{"compound": "MgZrN2", "space_group": "R-3m", "system": "(10-14) surface", "method": "r2SCAN+rVV10", "electron affinity Eea calculated with a semilocal XC functional [eV]": 2.95, "E_vac − E_VBM (semilocal DFT) [eV]": 4.38}
{"compound": "Ag2HgGeTeS3", "space_group": "Cm", "system": "(110) surface", "method": "r2SCAN+rVV10", "remark": "about 0.7 eV more on a face of like energy", "electron affinity Eea calculated with a semilocal XC functional [eV]": 4.94, "E_vac − E_VBM (semilocal DFT) [eV]": 5.17}
{"compound": "Sn2Si2O7(010) surface", "space_group": "#2", "method": "r²SCAN", "electron affinity Eea calculated with a semilocal XC functional [eV]": 3.15, "E_vac − E_VBM (semilocal DFT) [eV]": 6.41}
{"compound": "scheelite-type erbium orthovanadate(001) surface", "method": "r2SCAN+rVV10", "remark": "4f levels left out", "electron affinity Eea calculated with a semilocal XC functional [eV]": 4.63, "E_vac − E_VBM (semilocal DFT) [eV]": 7.68}
{"compound": "Sr2Cu2CoO2Se2(105) surface", "space_group": "#139", "method": "r2SCAN+rVV10", "electron affinity Eea calculated with a semilocal XC functional [eV]": 2.72, "E_vac − E_VBM (semilocal DFT) [eV]": 4.04}
{"compound": "LiAcS2", "space_group": "P21/c", "system": "(110) surface", "method": "r2SCAN+rVV10", "remark": "about 0.4 eV more on a face of like energy", "electron affinity Eea calculated with a semilocal XC functional [eV]": 2.25, "E_vac − E_VBM (semilocal DFT) [eV]": 4.82}
{"compound": "CuSi2P3(010) surface", "space_group": "#9", "method": "r2SCAN+rVV10", "electron affinity Eea calculated with a semilocal XC functional [eV]": 4.45, "E_vac − E_VBM (semilocal DFT) [eV]": 4.93}
{"compound": "YCuTe2(100) surface", "space_group": "#10", "method": "r2SCAN+rVV10", "electron affinity Eea calculated with a semilocal XC functional [eV]": 4.72, "E_vac − E_VBM (semilocal DFT) [eV]": 5.06}
{"compound": "SbOF (antimony(III) oxyfluoride)", "space_group": "#61", "system": "(010) facet", "method": "r2SCAN+rVV10", "electron affinity Eea calculated with a semilocal XC functional [eV]": 2.68, "E_vac − E_VBM (semilocal DFT) [eV]": 6.34}
{"compound": "Zr3SiO8", "space_group": "I-42m", "system": "(001) surface", "method": "r²SCAN", "remark": "about 0.4 eV less on a face of like energy", "electron affinity Eea calculated with a semilocal XC functional [eV]": 3.40, "E_vac − E_VBM (semilocal DFT) [eV]": 7.93}
{"compound": "Ba2Ho(BO3)2Cl", "space_group": "P21/m", "system": "(001) surface", "method": "r2SCAN+rVV10", "remark": "4f levels left out", "electron affinity Eea calculated with a semilocal XC functional [eV]": -0.01, "E_vac − E_VBM (semilocal DFT) [eV]": 4.70}
{"compound": "Pb5Bi2Te8(0001) surface", "space_group": "#164", "method": "r²SCAN", "electron affinity Eea calculated with a semilocal XC functional [eV]": 4.32, "E_vac − E_VBM (semilocal DFT) [eV]": 5.20}
{"compound": "Ag2SnSe2S", "space_group": "Cmc21", "system": "(100) surface", "method": "r2SCAN+rVV10", "electron affinity Eea calculated with a semilocal XC functional [eV]": 5.10, "E_vac − E_VBM (semilocal DFT) [eV]": 5.42}
{"compound": "CuNb3O8(001) surface", "space_group": "#14", "method": "r2SCAN+rVV10", "electron affinity Eea calculated with a semilocal XC functional [eV]": 5.77, "E_vac − E_VBM (semilocal DFT) [eV]": 6.61}
{"compound": "Cu2CdSiS4", "space_group": "Pmn21", "system": "(010) surface", "method": "r2SCAN+rVV10", "electron affinity Eea calculated with a semilocal XC functional [eV]": 3.78, "E_vac − E_VBM (semilocal DFT) [eV]": 5.24}
{"compound": "NaGa(SeO4)2", "space_group": "C2/m", "system": "(001) surface", "method": "r2SCAN+rVV10", "electron affinity Eea calculated with a semilocal XC functional [eV]": 3.07, "E_vac − E_VBM (semilocal DFT) [eV]": 6.56}